Computed values

Calculations on the (11-20) surface of CdSe (space group P63/mmc) (8.1 Å film) with PBE yield a mean NN distance of 2.774 angstrom, a film thickness t from the outermost nuclear positions of 7.575 angstrom and a closest atom–atom distance of 2.773 angstrom. Calculations on an atomically thin sheet of rhombohedral InSbSeTe2 (space group No. 160) (2-layer) with PBE+D3(BJ) yield a mean NN distance of 2.924 angstrom, a separation of the outermost nuclei along the surface normal of 16.43 angstrom and an avg. interlayer spacing of 9.642 angstrom. Calculations on rhombohedral FePd(11-20) (space group No. 166) (thickness t = 6.7 Å) with PBEsol yield a mean NN distance of 2.542 angstrom, a film thickness t from the outermost nuclear positions of 5.344 angstrom and a closest atom–atom distance of 2.437 angstrom. Calculations on cubic Ni2InSn(110) (space group No. 225) (thickness t = 6.7 Å) with PBE yield a mean NN distance of 2.684 angstrom, a film thickness t from the outermost nuclear positions of 4.974 angstrom and a closest atom–atom distance of 2.606 angstrom. With PBE, we obtain for tetragonal LaSbTe(100) (space group No. 129) (thickness t = 8.8 Å) a mean NN distance of 3.073 angstrom, a film thickness t from the outermost nuclear positions of 7.349 angstrom and a closest atom–atom distance of 2.962 angstrom. Calculations on NiAs-type CrTe(10-10) (thickness t = 14.3 Å) with PBE yield a mean NN distance of 2.830 angstrom, a film thickness t from the outermost nuclear positions of 13.17 angstrom and a closest atom–atom distance of 2.822 angstrom. Calculations on the (010) surface of β-Ag2Te (space group P21/c) (9.1 Å film) with PBE yield a mean NN distance of 2.785 angstrom, a film thickness t from the outermost nuclear positions of 8.533 angstrom and a closest atom–atom distance of 2.739 angstrom. With PBE, we obtain for the (100) surface of SnGe (space group Fmmm) (5.5 Å film) a mean NN distance of 2.694 angstrom, a film thickness t from the outermost nuclear positions of 2.770 angstrom and a closest atom–atom distance of 2.534 angstrom.